DFT results

When Be(OH)F (No. 33) (gap: G0W0, wavelength: 157, thickness: 500) is calculated with r2SCAN+rVV10 with independent particles and G0W0's gap, at long wavelengths, the static refractive index in the independent-particle approximation is 1.41 and the Δn(ω→0) in the IPA is 0.027.

We ran r2SCAN with independent particles and HSE06's gap, at long wavelengths on YTeCl (P4/nmm) (gap: HSE06, wavelength: 589, thickness: 500) and found that its static refractive index in the independent-particle approximation is 2.84 and its Δn(ω→0) in the IPA is 0.198.

When AsSeI (No. 31) (gap: own, wavelength: 589, thickness: 500) is calculated with r2SCAN with independent particles and r2SCAN's gap, at long wavelengths, the static refractive index in the independent-particle approximation is 3.57 and the Δn(ω→0) in the IPA is 0.421.

We ran r2SCAN+rVV10 with independent particles and HSE06's gap, at long wavelengths on RaHfS3 (I4/mcm) (gap: HSE06, wavelength: 589, thickness: 500) and found that its static refractive index in the independent-particle approximation is 2.72 and its Δn(ω→0) in the IPA is 0.010.

We ran r2SCAN+rVV10 with independent particles and G0W0's gap, at long wavelengths on ordered HfSn0.5Ge0.5Te3 (No. 8) (gap: G0W0, wavelength: 1064, thickness: 500) and found that its static refractive index in the independent-particle approximation is 3.61 and its Δn(ω→0) in the IPA is 0.400.

We ran r2SCAN with independent particles and HSE06's gap, at long wavelengths on Hg2Nb2O6Se (No. 5) (gap: HSE06, wavelength: 589, thickness: 500) and found that its static refractive index in the independent-particle approximation is 2.44 and its Δn(ω→0) in the IPA is 0.023.

We ran r2SCAN+D4 with independent particles and HSE06's gap, at long wavelengths on BiOI (C2/m) (gap: HSE06, wavelength: 589, thickness: 500) and found that its static refractive index in the independent-particle approximation is 2.51 and its Δn(ω→0) in the IPA is 0.571.

When NaBr2(ClO2) (No. 5) (gap: HSE06, wavelength: 589, thickness: 500) is calculated with r2SCAN with independent particles and HSE06's gap, at long wavelengths, the static refractive index in the independent-particle approximation is 1.85 and the Δn(ω→0) in the IPA is 0.853.

When K2PtP2 (No. 63) (gap: HSE06, wavelength: 589, thickness: 500) is calculated with r2SCAN+rVV10 with independent particles and HSE06's gap, at long wavelengths, the static refractive index in the independent-particle approximation is 2.92 and the Δn(ω→0) in the IPA is 0.893.

When Rb2Br3ClF2 (No. 107) (gap: HSE06, wavelength: 589, thickness: 500) is calculated with r2SCAN with independent particles and HSE06's gap, at long wavelengths, the static refractive index in the independent-particle approximation is 1.76 and the Δn(ω→0) in the IPA is 0.675.

When LiSbTe2 (No. 166) (gap: HSE06, wavelength: 589, thickness: 500) is calculated with r2SCAN+rVV10 with independent particles and HSE06's gap, at long wavelengths, the static refractive index in the independent-particle approximation is 4.30 and the Δn(ω→0) in the IPA is 0.345.

We ran r2SCAN with independent particles and HSE06's gap, at long wavelengths on CaBr2O4 (C2/m) (gap: HSE06, wavelength: 589, thickness: 500) and found that its static refractive index in the independent-particle approximation is 2.00 and its Δn(ω→0) in the IPA is 0.570.

We ran r2SCAN with independent particles and HSE06's gap, at long wavelengths on ordered Ba0.5Ca0.5Nb2O4 (No. 11) (gap: HSE06, wavelength: 589, thickness: 500) and found that its static refractive index in the independent-particle approximation is 2.77 and its Δn(ω→0) in the IPA is 0.752.

When BaGeO3 (No. 2) (gap: HSE06, wavelength: 589, thickness: 500) is calculated with r2SCAN+rVV10 with independent particles and HSE06's gap, at long wavelengths, the static refractive index in the independent-particle approximation is 1.74 and the Δn(ω→0) in the IPA is 0.008. Experimentally, BaGeO3 (hexagonal) has a refractive index of 1.678 (at 589 nm, least principal value).

We ran r2SCAN+rVV10 with independent particles and HSE06's gap, at long wavelengths on KGa2I3Br4 (No. 1) (gap: HSE06, wavelength: 589, thickness: 500) and found that its static refractive index in the independent-particle approximation is 1.92 and its Δn(ω→0) in the IPA is 0.066.

We ran r2SCAN with independent particles and HSE06's gap, at long wavelengths on Na3Br3(ClO2)2 (C2/m) (gap: HSE06, wavelength: 589, thickness: 500) and found that its static refractive index in the independent-particle approximation is 1.86 and its Δn(ω→0) in the IPA is 0.587.

When LuScW2N6 (No. 7) (gap: HSE06, wavelength: 800, thickness: 500) is calculated with r2SCAN+rVV10 with independent particles and HSE06's gap, at long wavelengths, the static refractive index in the independent-particle approximation is 3.37 and the Δn(ω→0) in the IPA is 0.146.

When Ba2MgMoN4 (P3121) (gap: HSE06, wavelength: 589, thickness: 500) is calculated with PBEsol with independent particles and HSE06's gap, at long wavelengths, the static refractive index in the independent-particle approximation is 2.41 and the Δn(ω→0) in the IPA is 0.039.

We ran r2SCAN with independent particles and HSE06's gap, at long wavelengths on InSnF3 (No. 99) (gap: HSE06, wavelength: 589, thickness: 500) and found that its static refractive index in the independent-particle approximation is 1.87 and its Δn(ω→0) in the IPA is 0.040.

We ran r2SCAN+rVV10 with independent particles and HSE06's gap, at long wavelengths on MgNb2O6 (Pbcn) (gap: HSE06, wavelength: 589, thickness: 500) and found that its static refractive index in the independent-particle approximation is 2.15 and its Δn(ω→0) in the IPA is 0.103.

We ran r2SCAN+rVV10 with independent particles and HSE06's gap, at long wavelengths on RbLiPb2Te3 (No. 160) (gap: HSE06, wavelength: 589, thickness: 500) and found that its static refractive index in the independent-particle approximation is 3.20 and its Δn(ω→0) in the IPA is 0.223.

When CsK4LiSb2 (P63/mmc) (gap: G0W0, wavelength: 589, thickness: 50) is calculated with r2SCAN+rVV10 with independent particles and G0W0's gap, at long wavelengths, the static refractive index in the independent-particle approximation is 2.33 and the Δn(ω→0) in the IPA is 0.117.

When CsScTe2 (P63/mmc) (gap: own, wavelength: 589, thickness: 500) is calculated with r2SCAN+rVV10 with independent particles and r2SCAN+rVV10's gap, at long wavelengths, the static refractive index in the independent-particle approximation is 2.78 and the Δn(ω→0) in the IPA is 0.216.

We ran r2SCAN+rVV10 with independent particles and G0W0's gap, at long wavelengths on PtSc6Cl10 (No. 2) (gap: G0W0, wavelength: 589, thickness: 30) and found that its static refractive index in the independent-particle approximation is 2.60 and its Δn(ω→0) in the IPA is 0.131.